Calculated properties

| formula | theory | remark | activation energy from the adsorbed reactant [eV] | TS energy vs. gas-phase reactant [eV] |
|---|---|---|---|---|
| surface reaction AlHCl2_ads → AlHCl_ads + Cl_ads on single-crystal Cu(111) | optB88-vdW//rev-vdW-DF2 | the same calculation in rev-vdW-DF2 missed its lab check | 0.40 | -1.02 |